HSE06 run on CsLuO2 (space group P63/mmc) finished: E_f = -2.7 eV/atom
HSEsol run on rhombohedral La3SbSe3 (space group R3c) finished: net magnetization = 0.0 Bohr magnetons per atom
PBEsol run on monoclinic ordered TaW0.5Mo1.5P (space group C2) finished: E_f = -0.5 eV/atom
r2SCAN run on hexagonal Li12Sr4La (space group P-6m2) finished: theoretical bandgap energy = 0.0 eV
r2SCAN+rVV10 run on tetragonal AgGaSe2 (space group P-4m2) finished: density ρ = 5.70 g cm⁻³, E_hull (compound itself excluded from the hull) = 35 meV/atom, cohesive energy per atom = 3.38 eV/atom [experiment: AgGaSe2 (I-42d): cohesive energy = 3.651 eV per atom (mass spectrometry); AgGaSe2 (chalcopyrite, I-42d): density = 5.7 g/cm³ (298 K)]
r2SCAN+rVV10 run on orthorhombic Cs5FeO4 (space group Cmc2_1) (remark: the magnetic order is undecided) finished: net magnetization = 0.0 Bohr magnetons per atom
r2SCAN run on tetragonal TiNiAs (space group P4/nmm) finished: shear modulus G = 70 GPa, E-modulus = 184 GPa
r2SCANh run on Ca2MgGe2O7 (space group P-421m) finished: net magnetization = 0.0 Bohr magnetons per atom
r2SCAN run on orthorhombic TaMn2Pt3Sb3 (space group Imm2) finished: density ρ = 11.21 g cm⁻³, E_hull (compound itself excluded from the hull) = 18 meV/atom, cohesive energy per atom = 4.91 eV/atom
r2SCAN run on hexagonal Na2AgBi (space group P6_3/mmc) finished: V/N = 27 Å3/atom
r2SCAN+rVV10 run on tetragonal VMnNi2Sb2 (space group P-4m2) finished: density ρ = 7.72 g cm⁻³, E_hull (compound itself excluded from the hull) = 7 meV/atom, cohesive energy per atom = 4.29 eV/atom, density of states at the Fermi energy = 0.61 per eV per atom
r2SCAN run on tetragonal LaZrAs (space group I4/mmm), NSP calculation finished: K_0 = 78 GPa